Calculated properties

Within ωB97M-V//ωB97X-D3(BJ), gaseous La(SH) (name: (sulfanyl)lanthanum) (remark: spin-contaminated; not a one-electron transition, so may not be a spectrum's first strong band) is found to have a proportion of La 6s character in the vertically ionised molecular orbital of 70 %, a proportion of La 5d character in the vertically ionised molecular orbital of 24 %, a share of the vertical-ionization hole orbital not accounted for by the isolated atoms' occupied shells of 5 % and an RMS radius of the vertically ionized orbital of 2.3 Å. Within ωB97M-V//ωB97X-D3(BJ), gaseous LaH (name: lanthanum monohydride) (remark: spin-contaminated; not a one-electron transition, so may not be a spectrum's first strong band) is found to have a proportion of La 6s character in the vertically ionised molecular orbital of 71 %, a proportion of La 5d character in the vertically ionised molecular orbital of 24 %, a share of the vertical-ionization hole orbital not accounted for by the isolated atoms' occupied shells of 5 % and an RMS radius of the vertically ionized orbital of 2.3 Å.